Relaxed structures from a DFT study of C on Hf's site near the interface of monoclinic HfO2(001) on amorphous SiO2

They can include metastable forms and reference structures, such as a clean host or a free molecule. Learned potentials proposed many of the starting structures, and made any amorphous part.

A periodic cell (Hf50O178Si39), relaxed in r2SCAN:
267
Lattice="11.4649 0 0 0.1224 11.5557 0 0 0 26.6217" pbc="T T T"
O 0.506 4.056 0.041
O 3.429 11.315 0.048
O 10.462 1.83 0.086
O 1.022 6.708 0.111
O 7.922 8.915 0.077
O 3.043 8.507 0.156
O 6.182 4.151 0.317
O 2.779 2.31 0.541
O 9.633 5.306 0.534
O 5.7 7.049 0.454
O 7.426 0.282 0.611
O 0.665 9.399 0.634
Hf 5.667 11.399 0.655
Hf 10.256 9.019 0.943
Hf 0.756 2.23 1.222
Hf 7.781 4.488 1.265
Hf 3.982 6.928 1.274
Hf 9.114 0.757 1.393
Hf 4.731 3.2 1.401
Hf 2.312 10.065 1.479
Hf 0.156 5.598 1.571
Hf 6.95 8.034 1.607
O 1.203 0.344 1.802
O 8.309 2.675 1.822
O 3.725 5.003 1.764
O 5.843 9.698 1.845
O 10.655 7.338 2.046
O 5.463 1.461 2.357
O 10.124 10.688 2.427
O 0.922 3.777 2.536
O 7.729 6.182 2.49
O 3.221 8.403 2.585
O 10.792 1.756 2.737
O 6.297 4.011 2.833
O 8.61 8.639 2.769
O 3.875 10.97 2.779
O 1.665 6.269 2.854
O 5.515 7.38 3.103
O 3.531 2.879 3.208
O 10.301 5.092 3.219
O 8.096 0.521 3.272
O 1.255 9.767 3.329
Hf 0.207 0.011 3.663
Hf 7.141 2.271 3.682
Hf 2.587 4.622 3.723
Hf 9.492 6.949 3.725
Hf 4.8 9.369 3.708
Hf 3.958 1.063 4.01
Hf 10.841 3.355 4.149
Hf 6.281 5.675 4.144
Hf 1.731 7.948 4.147
Hf 8.671 10.28 4.094
O 1.932 0.811 4.415
O 8.841 3.018 4.518
O 4.303 5.325 4.525
O 6.639 9.896 4.457
O 11.213 7.541 4.6
O 5.852 1.302 5.024
O 1.289 3.645 5.104
O 8.182 5.92 5.112
O 3.629 8.257 5.142
O 10.534 10.546 5.061
O 11.139 1.465 5.344
O 4.367 10.726 5.341
O 6.581 3.792 5.389
O 2.057 6.08 5.44
O 8.945 8.373 5.402
O 3.584 2.071 5.897
O 5.927 6.718 5.933
O 8.253 11.299 5.906
O 10.479 4.392 5.959
O 1.347 8.959 5.953
Hf 1.583 1.736 6.29
Hf 8.463 4.052 6.348
Hf 6.262 10.945 6.286
Hf 3.915 6.36 6.377
Hf 10.833 8.614 6.37
Hf 9.884 0.409 6.707
Hf 5.304 2.751 6.715
Hf 3.098 9.652 6.741
Hf 0.755 5.062 6.798
Hf 7.683 7.347 6.784
O 2.13 11.446 7.041
O 8.957 2.231 7.134
O 6.729 9.139 7.131
O 4.402 4.564 7.173
O 11.307 6.853 7.259
O 6.192 1.041 7.648
O 1.644 3.355 7.714
O 10.865 10.278 7.656
O 8.555 5.656 7.766
O 3.991 7.959 7.763
O 4.77 10.515 7.932
O 0.086 1.288 7.954
O 7.01 3.62 8.001
O 2.435 5.915 8.056
O 9.337 8.187 8.053
O 8.796 0.068 8.514
O 4.262 2.432 8.537
O 2.001 9.302 8.518
O 11.134 4.699 8.629
O 6.615 7.01 8.651
Hf 7.9 1.868 8.907
Hf 5.654 8.807 8.946
Hf 1.075 11.112 8.882
Hf 3.316 4.214 8.986
Hf 10.218 6.511 9.085
Hf 4.691 0.598 9.282
Hf 0.15 2.888 9.377
Hf 7.086 5.2 9.437
Hf 9.364 9.83 9.367
Hf 2.481 7.556 9.46
O 2.695 0.252 9.67
O 7.382 9.502 9.755
O 9.625 2.428 9.877
O 5.086 4.878 9.884
O 0.517 7.096 9.936
O 11.245 10.124 10.21
O 6.577 0.835 10.252
O 2.012 3.174 10.308
O 8.949 5.371 10.401
O 4.416 7.731 10.396
O 7.32 3.289 10.54
O 5.124 10.231 10.517
O 0.45 0.988 10.551
O 2.821 5.6 10.652
O 9.677 7.91 10.749
O 4.306 1.62 11.072
O 2.097 8.841 11.119
O 8.954 10.959 11.14
O 11.242 3.866 11.267
Hf 2.304 1.208 11.533
O 6.706 6.128 11.527
Hf 9.203 3.625 11.597
Hf 4.7 5.917 11.644
Hf 7.047 10.454 11.615
Hf 0.103 8.249 11.725
Hf 6.118 2.192 11.797
Hf 10.74 11.534 11.838
Hf 3.841 9.465 11.905
Hf 1.543 4.588 12.042
Hf 8.403 7.033 12.396
O 7.529 8.768 12.408
O 3.017 11.145 12.361
O 4.999 3.851 12.504
O 1.454 6.878 12.587
O 10.99 9.835 12.721
O 9.629 1.654 12.804
O 7.197 0.667 12.885
O 2.527 2.887 12.852
O 4 7.714 13.013
O 7.597 3.073 13.052
O 9.346 4.936 13.101
O 5.447 10.5 13.097
O 0.686 0.66 13.152
O 10.476 7.072 13.192
O 3.28 5.392 13.289
O 4.763 1.587 13.615
Si 3.983 3.094 13.553
Si 2.709 6.886 13.604
Si 8.238 1.706 13.651
O 0.468 4.777 13.671
Si 10.58 5.582 13.953
Si 5.02 0.041 14.252
O 1.593 9.829 14.273
O 8.068 6.928 14.379
Si 0.826 11.296 14.473
O 3.86 3.502 15.068
O 2.295 7.408 15.084
O 3.92 11.024 15.1
O 10.781 11.036 15.063
O 8.191 1.682 15.276
O 6.13 0.245 15.398
Si 1.594 8.801 15.543
O 10.401 5.393 15.556
O 8.941 9.132 15.566
O 1.518 0.424 15.72
Si 8.214 7.677 15.781
O 11.505 8.638 15.938
Si 10.341 9.783 16.008
Si 6.88 1.391 16.238
Si 2.89 11.127 16.324
O 5.983 2.744 16.435
O 6.751 7.875 16.419
Si 4.589 3.589 16.493
O 2.413 9.607 16.703
O 4.761 5.17 16.767
O 9.016 6.911 16.997
Si 10.243 5.867 17.092
O 3.52 2.985 17.534
O 10.253 10.332 17.51
O 3.41 0.33 17.586
O 0.135 6.595 17.595
O 4.551 7.728 17.648
O 7.207 0.794 17.704
Si 6.06 8.341 17.784
Si 4.185 6.164 17.917
O 6.293 9.929 17.875
O 2.605 5.998 18.111
O 10.011 4.694 18.234
Si 3.08 1.702 18.394
O 1.508 1.714 18.734
Si 7.034 11.096 18.719
Si 1.198 6.383 18.785
Si 10.071 10.588 19.08
O 6.627 7.726 19.189
O 4.959 5.681 19.251
O 8.47 10.685 19.367
O 10.743 0.379 19.473
O 1.355 7.729 19.648
O 3.996 1.752 19.709
Si 10.707 4.392 19.702
O 0.652 5.194 19.737
Si 0.385 1.475 19.883
O 10.756 9.383 19.929
O 5.973 11.415 19.893
O 11.018 2.845 20.018
Si 6.117 6.46 20.055
O 7.362 5.485 20.327
Si 0.739 8.93 20.51
O 1.823 10.146 20.465
Si 4.833 0.806 20.706
O 9.78 4.884 20.94
O 1.184 1.008 21.241
O 5.426 6.854 21.483
O 3.693 0.003 21.564
O 5.827 1.732 21.568
Si 8.311 5.046 21.56
Si 2.213 11.246 21.606
O 5.182 4.228 21.971
O 0.569 8.493 22.066
O 7.722 3.631 22.154
Si 6.22 3.049 22.386
Si 5.012 5.728 22.567
O 8.268 6.221 22.695
O 1.786 10.591 23.048
O 3.522 5.843 23.139
Si 0.873 9.279 23.45
O 6.012 2.603 23.936
O 5.972 5.849 23.859
Si 7.371 6.622 24.006
O 10.956 9.719 24.137
O 7.084 8.184 24.243
O 10.207 0.631 24.291
O 11.206 2.971 24.397
O 1.672 4.68 24.367
O 8.377 10.357 24.441
O 1.626 8.274 24.48
O 3.496 1.553 24.6
Si 3.165 5.197 24.581
O 10.67 5.492 24.748
Si 9.889 10.711 24.823
Si 4.782 2.522 24.953
O 4.125 4.009 25.103
Si 0.281 4.343 25.065
Si 11.084 1.597 25.199
O 8.12 6.011 25.307
Si 7.294 9.447 25.259
O 5.969 10.284 25.634
O 1.123 1.097 25.691
O 3.229 6.399 25.68
Si 9.659 6.22 25.782
Si 2.037 7.604 25.876
Si 2.755 1.123 25.99
O 10.056 7.736 26.007
O 5.197 1.851 26.382
O 9.974 10.795 26.442

A periodic cell (CHf99O356Si78, charge +2), relaxed in HSE06:
534
Lattice="11.5873 11.5557 0 -11.3424 11.5557 0 0 0 26.6217" pbc="T T T"
O 7.907 8.811 0.029
O 3.41 11.342 0.038
O 0.653 15.663 0.037
O -0.912 1.835 0.103
O 0.55 4.053 0.125
O -3.483 8.824 0.146
O -7.952 11.318 0.088
O -0.857 13.411 0.109
O 3.007 20.21 0.087
O 1.173 6.631 0.168
O -4.967 15.614 0.24
O 1.299 18.317 0.211
C 4.475 6.045 0.316
O 6.289 15.692 0.309
O 5.461 6.795 0.537
O 3.103 8.531 0.481
O -8.51 13.849 0.499
O 2.907 13.874 0.516
O -1.676 16.893 0.462
O 0.719 20.886 0.516
O -1.792 5.298 0.581
O 0.716 9.246 0.571
Hf -5.719 11.351 0.626
Hf 5.713 11.424 0.618
O -3.837 11.795 0.63
O 7.592 11.804 0.613
O -5.995 7.016 0.747
Hf 3.681 18.35 0.936
Hf -1.344 20.594 0.937
Hf -1.422 8.977 1.016
O 4.076 5.149 1.112
Hf 0.825 2.223 1.25
Hf -3.698 4.487 1.247
Hf 0.893 13.855 1.211
Hf -6.46 14.693 1.316
Hf -3.442 16.006 1.265
Hf -2.173 12.313 1.432
Hf 9.269 12.356 1.395
Hf 4.847 14.76 1.384
Hf 2.349 10.289 1.547
Hf 0.195 5.575 1.626
Hf 6.812 7.958 1.598
Hf -9.038 10.104 1.555
Hf 0.257 17.181 1.571
Hf -4.641 7.985 1.688
O 5.834 9.683 1.798
O -10.129 11.867 1.781
O 1.268 11.943 1.8
O 8.444 14.24 1.804
O 3.742 16.474 1.761
O 3.115 8.357 1.937
O -5.621 9.726 1.872
O -2.969 14.206 1.858
O -0.74 18.937 1.99
O -0.722 7.372 2.088
O -5.848 13.001 2.332
O 5.581 13.003 2.346
O 10.121 10.675 2.39
O -3.628 17.732 2.405
O -3.715 6.163 2.472
O -1.298 10.67 2.454
O 1.016 15.374 2.537
O 0.943 3.745 2.597
O -8.174 8.37 2.565
O 8.517 8.663 2.646
O -0.646 1.735 2.736
O -2.819 8.643 2.723
O -7.611 10.991 2.798
O 3.867 10.951 2.771
O -0.519 13.325 2.754
O -5.008 15.551 2.782
O 6.43 15.574 2.823
O 1.79 17.844 2.819
O 1.699 6.175 2.929
O -7.752 14.563 3.071
O -1.137 5.101 3.244
O 3.661 14.421 3.225
O -1.076 16.67 3.172
O 5.778 7.544 3.317
O 1.311 9.767 3.315
O -3.184 12.092 3.298
O 8.261 12.111 3.258
O 1.383 21.308 3.274
O -5.575 7.589 3.494
Hf -1.998 6.936 3.724
Hf 4.898 9.378 3.689
Hf -11.118 11.559 3.658
Hf 0.31 11.587 3.71
Hf -4.167 13.833 3.694
Hf 7.256 13.84 3.679
Hf 2.74 16.193 3.695
Hf -1.868 18.536 3.686
Hf -6.634 9.373 3.752
Hf 2.518 4.585 3.874
Hf 4.086 12.629 4.033
Hf -7.381 12.688 3.975
Hf 1.608 7.906 4.124
Hf -2.796 10.282 4.128
Hf 8.669 10.303 4.074
Hf -5.06 17.236 4.127
Hf 1.89 19.498 4.132
Hf -0.654 3.338 4.178
Hf -5.162 5.689 4.184
Hf -0.491 14.935 4.155
O 4.295 5.362 4.445
O 6.641 10.007 4.421
O -9.405 12.425 4.371
O 2.06 12.353 4.407
O -2.63 3.024 4.517
O -4.811 10.033 4.455
O -2.485 14.593 4.519
O 4.436 16.954 4.479
O -0.132 19.115 4.542
O -0.29 7.495 4.655
O 3.544 8.277 4.884
O 10.535 10.56 5.025
O -5.506 12.898 5.007
O 5.976 12.87 5.019
O -3.259 5.928 5.128
O -0.914 10.548 5.084
O 1.421 15.2 5.092
O -3.157 17.499 5.068
O 1.252 3.644 5.162
O -7.823 8.27 5.156
O -0.306 1.461 5.343
O 4.39 10.706 5.324
O -7.093 10.757 5.339
O -0.194 13.029 5.339
O -2.403 19.952 5.322
O -2.529 8.386 5.386
O 6.715 15.337 5.386
O -4.745 15.359 5.362
O 2.185 17.643 5.405
O 2.049 6.06 5.475
O -7.771 13.718 5.809
O 5.927 6.667 5.94
O 1.33 8.906 5.938
O -3.191 11.306 5.927
O 8.265 11.3 5.883
O 3.716 13.597 5.899
O -0.856 15.974 5.932
O 1.475 20.534 5.91
O -0.996 4.383 5.975
O -5.519 6.592 6.053
Hf 1.586 1.744 6.301
Hf -5.197 10.967 6.295
Hf 6.266 10.976 6.295
Hf 1.712 13.305 6.293
Hf -2.87 15.624 6.341
Hf -0.5 20.179 6.327
Hf -3.008 4.059 6.37
Hf 3.926 6.35 6.353
Hf -0.659 8.619 6.406
Hf 4.04 17.922 6.383
Hf -8.359 9.665 6.742
Hf 3.072 9.665 6.676
Hf -1.45 11.984 6.737
Hf 10.006 11.973 6.711
Hf -6.032 14.327 6.702
Hf 5.432 14.319 6.726
Hf -3.791 7.35 6.813
Hf 0.89 16.632 6.788
Hf -3.662 18.915 6.759
Hf 0.725 5.074 6.856
O 2.111 11.434 7.013
O -9.321 11.463 7.022
O 4.38 4.569 7.141
O -4.765 9.131 7.101
O 6.718 9.143 7.075
O -2.375 13.807 7.129
O 9.08 13.791 7.135
O 4.479 16.095 7.137
O -0.032 18.423 7.222
O -0.163 6.867 7.296
O 3.991 7.988 7.632
O -5.152 12.621 7.633
O 6.319 12.605 7.645
O -0.476 21.835 7.624
O 1.631 3.357 7.728
O -0.601 10.279 7.671
O 1.764 14.914 7.703
O -2.79 17.227 7.734
O -2.91 5.656 7.788
O -7.473 7.965 7.762
O 0.091 1.287 7.946
O -6.689 10.526 7.925
O 4.767 10.527 7.902
O 0.226 12.841 7.95
O -4.336 15.189 7.972
O 7.131 15.177 8
O 2.562 17.476 8.03
O -2.008 19.751 7.997
O 2.447 5.917 8.061
O -2.132 8.199 8.05
O 2.021 9.309 8.488
O -2.53 11.647 8.521
O 8.923 11.629 8.497
O -7.102 13.984 8.487
O 4.395 13.995 8.533
O 2.125 20.867 8.493
O 6.616 7.026 8.609
O -0.199 16.266 8.598
O -0.334 4.708 8.652
O -4.811 7.041 8.687
Hf 5.643 8.816 8.904
Hf -10.388 11.115 8.873
Hf 1.086 11.109 8.886
Hf -3.446 13.44 8.9
Hf 8.028 13.428 8.913
Hf 3.311 4.214 8.986
Hf -5.809 8.817 8.95
Hf 3.438 15.771 8.976
Hf -1.259 6.522 9.115
Hf -1.121 18.074 9.053
Hf 9.359 9.823 9.35
Hf -6.659 12.164 9.279
Hf 4.812 12.155 9.278
Hf 0.145 2.884 9.397
Hf 2.454 7.562 9.448
Hf -2.097 9.843 9.388
Hf 0.27 14.454 9.376
Hf -4.26 16.776 9.423
Hf -4.377 5.21 9.461
Hf 2.604 19.119 9.454
O 2.817 11.829 9.649
O -4.084 9.544 9.733
O 7.367 9.518 9.711
O -8.651 11.821 9.657
O -1.841 2.431 9.881
O -1.716 13.998 9.856
O -6.257 16.437 9.853
O 5.208 16.452 9.861
O 0.64 18.662 9.907
O 0.514 7.093 9.955
O -0.208 10.142 10.218
O -4.77 12.41 10.238
O 6.697 12.404 10.244
O -0.103 21.699 10.181
O 2.011 3.187 10.311
O 4.397 7.745 10.319
O 2.136 14.744 10.298
O -2.513 5.385 10.427
O -7.048 7.747 10.385
O -2.39 16.931 10.359
O 0.457 0.994 10.544
O -6.339 10.24 10.51
O 5.122 10.235 10.488
O -4.017 14.856 10.514
O 7.453 14.851 10.537
O 2.828 5.603 10.646
O 0.581 12.556 10.559
O 2.948 17.167 10.625
O -1.78 7.929 10.739
O -1.661 19.475 10.703
O -7.04 13.2 11.043
O 2.095 8.831 11.102
O 8.952 10.95 11.113
O -2.502 10.959 11.145
O 4.429 13.175 11.059
O 2.223 20.395 11.096
O -0.101 15.433 11.236
O -0.221 3.857 11.271
O -4.762 6.121 11.522
Hf -9.033 12.774 11.53
Hf 2.437 12.775 11.528
O -4.634 17.693 11.478
Hf -2.255 3.625 11.614
Hf 4.701 5.916 11.619
Hf -4.413 10.463 11.611
Hf 7.046 10.459 11.59
Hf -2.138 15.186 11.573
Hf 4.82 17.482 11.633
Hf 0.107 8.254 11.742
Hf 0.228 19.802 11.701
Hf 10.738 11.533 11.822
Hf -5.225 13.76 11.785
Hf 6.239 13.756 11.796
Hf -7.62 9.47 11.9
Hf 3.843 9.472 11.877
Hf -0.712 11.539 11.855
Hf 1.546 4.595 12.048
Hf 1.669 16.151 12.024
O -8.445 11.147 12.331
O 2.99 11.133 12.322
Hf -3.066 7.034 12.414
O -3.95 8.762 12.379
O 7.514 8.768 12.372
Hf -2.945 18.596 12.389
O -6.337 15.424 12.476
O 5.119 15.414 12.483
O 1.463 6.88 12.6
O 1.577 18.427 12.562
O -0.478 9.836 12.732
O -0.348 21.388 12.686
O -1.721 13.216 12.79
O 9.744 13.202 12.789
O 2.654 14.448 12.845
O 2.54 2.896 12.852
O 4.021 7.69 12.943
O -4.15 12.238 12.87
O 7.317 12.223 12.866
O -7.469 7.699 12.985
O -3.74 14.636 13.023
O 7.722 14.62 13.044
O -2.118 4.926 13.128
O -6.013 10.517 13.081
O 5.435 10.518 13.063
O -10.663 12.196 13.138
O -2.009 16.51 13.062
O -0.991 7.057 13.171
O 0.782 12.195 13.192
O -0.869 18.627 13.155
O 3.291 5.384 13.27
O 3.396 16.94 13.261
Si -7.344 14.677 13.543
Si 4.109 14.669 13.546
Si 2.739 6.882 13.585
O -6.565 13.166 13.58
O 4.888 13.158 13.592
Si -3.109 13.274 13.639
Si 8.358 13.252 13.643
O 0.577 16.331 13.63
Si 2.828 18.433 13.582
O 0.468 4.775 13.663
Si -0.77 17.137 13.919
Si -0.877 5.582 13.963
Si -6.313 11.621 14.231
Si 5.149 11.61 14.229
O 1.713 21.363 14.248
O 1.608 9.82 14.276
O -3.388 6.938 14.384
O -3.269 18.48 14.361
Si -10.652 11.267 14.453
Si 0.816 11.269 14.509
O 10.772 10.997 15.038
O -7.556 11.062 15.05
O 2.384 7.417 15.065
O 3.923 11.049 15.071
O -7.416 15.082 15.056
O 4.02 15.085 15.056
O 2.421 18.951 15.057
O -0.658 10.968 15.161
O 8.321 13.229 15.262
O -3.159 13.252 15.259
O -5.221 11.824 15.388
O 6.26 11.809 15.369
Si 1.652 8.787 15.537
O -0.937 16.928 15.514
Si 1.732 20.344 15.524
O -1.002 5.425 15.57
O 8.963 9.084 15.578
O -2.467 9.062 15.664
O -9.847 11.946 15.703
O 1.649 11.968 15.732
Si -3.248 7.632 15.816
Si -3.111 19.19 15.784
O 0.111 8.563 15.932
O 0.19 20.185 15.948
Si -0.989 21.312 16.007
Si -1.056 9.692 16.094
Si -4.45 12.945 16.244
Si 7.012 12.939 16.228
Si -8.575 11.119 16.284
Si 2.911 11.128 16.312
O 6.772 7.822 16.423
O -4.716 7.854 16.424
O 6.122 14.291 16.43
O -5.343 14.294 16.477
Si -6.737 15.142 16.507
Si 4.733 15.141 16.493
O -9.007 9.589 16.658
O 2.462 9.602 16.688
O 4.751 5.162 16.81
O 4.91 16.713 16.793
O -2.506 6.798 17.018
O -2.308 18.404 16.983
Si -1.221 5.832 17.12
Si -1.074 17.367 17.06
O 10.263 10.32 17.498
O -7.937 11.87 17.545
O -7.832 14.52 17.504
O 3.657 14.52 17.512
O 4.561 7.729 17.63
O -1.083 10.137 17.633
O 3.559 11.876 17.572
O 0.287 18.083 17.561
O 0.064 6.627 17.698
O -6.885 7.708 17.695
O -4.09 12.312 17.686
O 7.339 12.328 17.684
Si -5.374 8.312 17.808
Si 6.073 8.321 17.77
O 6.332 9.902 17.84
Si 4.155 6.182 17.923
O -5.112 9.893 17.898
Si 4.338 17.698 17.95
O 2.569 6.069 18.091
O 2.76 17.533 18.135
O -1.414 4.62 18.222
O -1.294 16.172 18.177
Si -8.271 13.234 18.356
Si 3.233 13.243 18.385
O 1.502 1.692 18.694
Si -4.372 11.071 18.72
Si 7.053 11.071 18.693
O 1.67 13.246 18.749
Si 1.177 6.383 18.832
Si 1.332 17.892 18.77
Si 10.081 10.568 19.066
O -4.787 7.683 19.197
O 6.619 7.714 19.186
Si -1.327 10.517 19.17
O 4.888 5.717 19.286
O 5.121 17.208 19.275
O -2.937 10.666 19.377
O 8.484 10.67 19.351
O -0.538 11.885 19.481
O 10.877 11.907 19.46
O 1.448 19.235 19.639
Si -0.722 4.341 19.692
O 0.694 5.128 19.727
O -7.352 13.259 19.665
O 4.16 13.291 19.688
Si -0.614 15.886 19.653
O 0.786 16.695 19.707
O 1.324 7.674 19.779
Si 0.401 1.442 19.855
O -5.446 11.402 19.879
O 5.982 11.368 19.86
Si 0.552 12.993 19.893
O -0.582 20.919 19.913
O -0.43 2.801 20.028
Si 6.096 6.456 20.043
O -0.3 14.351 20.015
Si -5.296 6.423 20.065
O -0.673 9.388 20.153
O -4.054 5.447 20.341
O -4.021 17.003 20.276
O -9.625 10.093 20.446
Si 0.859 20.451 20.491
O 1.887 10.087 20.567
Si 0.79 8.89 20.67
Si -6.499 12.332 20.659
Si 5.003 12.345 20.676
O -1.634 4.856 20.93
O -1.573 16.399 20.854
O -10.123 12.529 21.196
O 1.35 12.53 21.254
O -5.965 6.815 21.5
O 5.458 6.847 21.498
O -7.628 11.519 21.528
O -5.526 13.303 21.494
O 6.033 13.265 21.497
Si -3.03 16.583 21.476
Si -3.097 4.999 21.558
Si -9.232 11.21 21.564
Si 2.281 11.241 21.646
O 3.875 11.568 21.571
O 5.383 15.738 21.995
O -6.163 15.772 22.026
O -3.616 15.187 22.112
O 0.677 20.032 22.051
O 0.746 8.456 22.249
O 7.916 15.139 22.159
Si -5.104 14.581 22.343
Si 6.416 14.548 22.366
Si 5.065 5.73 22.587
Si 5.192 17.242 22.571
O -3.03 17.79 22.585
O -3.116 6.156 22.717
O -9.702 10.593 23.01
O 1.894 10.631 23.126
O 3.697 17.367 23.112
O 3.611 5.894 23.247
Si 0.893 20.896 23.395
Si 1.018 9.324 23.589
O -5.27 17.403 23.844
O -5.429 5.809 23.864
O -5.259 14.041 23.874
O 6.208 14.016 23.896
Si -3.889 18.215 23.897
O -0.533 21.409 23.94
Si -4.026 6.556 24.007
O 7.13 8.217 24.152
O -0.407 9.755 24.196
O -4.285 8.119 24.275
O 10.297 12.302 24.331
O -0.035 2.99 24.44
O -1.15 12.193 24.355
O -0.167 14.564 24.419
O 1.873 16.149 24.353
O -2.998 10.284 24.514
O 8.309 10.453 24.462
O 1.804 4.841 24.59
O -7.778 12.998 24.587
O 3.652 13.031 24.565
Si 3.362 16.713 24.557
O 1.464 19.975 24.594
Si 3.342 5.174 24.659
O -0.553 17.11 24.721
O -0.73 5.461 24.805
O 1.741 8.481 24.808
Si 9.835 10.806 24.776
Si -1.502 10.697 24.879
Si -6.481 13.954 24.886
Si 4.954 13.995 24.883
O -7.124 15.437 25.03
O 4.313 15.459 24.961
Si 0.472 15.918 25.04
Si -0.293 1.616 25.211
Si 0.395 4.377 25.15
Si 7.287 9.442 25.215
Si -0.261 13.189 25.209
O -3.121 17.663 25.207
O -3.287 5.978 25.34
Si -4.084 9.363 25.294
O 5.957 10.227 25.647
O -5.409 10.19 25.661
O -10.165 12.573 25.683
O 1.251 12.697 25.678
Si -1.603 17.815 25.715
O 3.545 17.767 25.71
Si -1.752 6.185 25.821
O 3.829 6.255 25.821
Si -8.539 12.637 25.982
Si 2.885 12.704 25.951
O -1.155 19.319 25.979
O -1.313 7.695 26.063
Si 1.505 19.794 26.188
O -6.053 13.346 26.343
Si 1.551 8.104 26.374
O 9.97 10.784 26.401
O 5.331 13.368 26.355
O -1.399 10.745 26.505
